Computed values

* AgMo$_{4}$ [Fmmm], uniaxial ε_[010] = +3%, ε$_{⊥}$ = 0: PBE mean density of states in a window of roughly ±0.2 eV centred on E$_{F}$ 0.691 states/eV per atom, strain energy E$_{s}$ 12.52 meV atom⁻¹, axial stress under uniaxial loading (tensile positive) 8.411 GPa
* AgMo [Pm$\bar{3}$m]: LDA mean density of states in a window of roughly ±0.2 eV centred on E$_{F}$ 1.297 states/eV per atom, E − E(Cmmm) 450.1 meV atom⁻¹
* TiAl3-type Ga$_{3}$Ta: PBE mean density of states in a window of roughly ±0.2 eV centred on E$_{F}$ 0.200 states/eV per atom, ⟨v$_{F}$⟩ 4.364 10⁵ m/s
* CoHfSi$_{4}$ [Amm2]: PBE mean density of states in a window of roughly ±0.2 eV centred on E$_{F}$ 0.514 states/eV per atom
* VPtSi [F-43m]: PBE mean density of states in a window of roughly ±0.2 eV centred on E$_{F}$ 0.762 states/eV per atom, ⟨v$_{F}$⟩ 1.698 10⁵ m/s, degree of spin polarisation around E$_{F}$ 96.65 %, maximum site-projected spin moment 0.939 μB
* Hf3AlC [Pm-3m]: LDA mean density of states in a window of roughly ±0.2 eV centred on E$_{F}$ 0.452 states/eV per atom, arithmetic mean of the Voigt and Reuss shear moduli 84.44 GPa, Young's modulus (Voigt–Reuss–Hill average) 217.2 GPa, single-crystal elastic constant C11 333.2 GPa, single-crystal elastic constant C12 86.91 GPa, single-crystal elastic constant C44 65.31 GPa
* In2NAs [P-4m2], on the lattice of In2NP: r²SCAN (remark: doubtful) mean density of states in a window of roughly ±0.2 eV centred on E$_{F}$ 0.082 states/eV per atom
* V$_{2}$Te$_{3}$ [R$\bar{3}$], +2% (0001) biaxial strain: r²SCAN mean density of states in a window of roughly ±0.2 eV centred on E$_{F}$ 0.799 states/eV per atom, degree of spin polarisation around E$_{F}$ 90.37 %, maximum site-projected spin moment 2.230 μB
* GaS [P6$_{3}$/mmc], initially NiAs-type: PBEsol mean density of states in a window of roughly ±0.2 eV centred on E$_{F}$ 0.296 states/eV per atom, ⟨v$_{F}$⟩ 7.633 10⁵ m/s
* Ni$_{2}$Fe [Cmmm], -0.75% (100) biaxial strain: PBE mean density of states in a window of roughly ±0.2 eV centred on E$_{F}$ 0.837 states/eV per atom, degree of spin polarisation around E$_{F}$ -62.49 %, maximum site-projected spin moment 2.747 μB, strain energy E$_{s}$ 1.104 meV atom⁻¹, avg. in-plane stress (+ = tension) -1.840 GPa
* NbZrPb$_{2}$O$_{6}$ [Pmm2]: vdW-DF-cx mean density of states in a window of roughly ±0.2 eV centred on E$_{F}$ 0.395 states/eV per atom
* AlB2-type VB$_{2}$ [P6/mmm], under uniaxial strain of +1.6% in the [1$\bar{1}$00] direction: PBE mean density of states in a window of roughly ±0.2 eV centred on E$_{F}$ 0.413 states/eV per atom, ⟨v$_{F}$⟩ 4.814 10⁵ m/s, strain energy E$_{s}$ 3.791 meV atom⁻¹, axial stress under uniaxial loading (tensile positive) 9.671 GPa
* IrAl$_{2}$ [P4/mmm]: WC mean density of states in a window of roughly ±0.2 eV centred on E$_{F}$ 0.326 states/eV per atom
* hexagonal close-packed Mo: revPBE mean density of states in a window of roughly ±0.2 eV centred on E$_{F}$ 1.335 states/eV per atom, ⟨v$_{F}$⟩ 5.025 10⁵ m/s, energy relative to the body-centred cubic (bcc) structure 444.6 meV atom⁻¹
* Nb$_{2}$TaS$_{6}$, 2D form, in the unit cell of TaNb$_{2}$Se$_{6}$: PBE mean density of states in a window of roughly ±0.2 eV centred on E$_{F}$ 0.572 states/eV per atom
* MoTiN$_{2}$ [P$\bar{6}$m2]: PBE mean density of states in a window of roughly ±0.2 eV centred on E$_{F}$ 0.340 states/eV per atom, ⟨v$_{F}$⟩ 2.039 10⁵ m/s